Calculated properties

amorphous Ga-Zn-O with Ga:Zn = 1:2, Zn atom (bonded to 4 O at 1.93 to 1.98 Å), defect-free, quenched sample 3 by LAK on r²SCAN geometries (remark: such values missed their lab check; a learned potential made the glass) -> QCC C_Q for Zn-67 -15.9 MHz
N2O adsorbed on Rh(111) precovered with 2.5 Me-amd per nm², 1.57 nm² cell, Me-amd: N,N'-dimethylacetamidinate by r²SCAN+rVV10//rev-vdW-DF2 (remark: the same calculation in rev-vdW-DF2 missed its lab check on clean surfaces; the slab's lower magnetic state isn't used) -> adsorbate binding energy (negative = attractive) -1.09 eV